Computed values

Task: estimate the DFT (PBEsol) result for rhombohedral ordered MnZr₀.₅Ti₀.₅O₃ (R3, #146) (remark: not the ground state).
Answer: hole conductivity effective mass (directional harmonic mean) 1.983 m_e and largest on-site spin moment 4.299 μ_B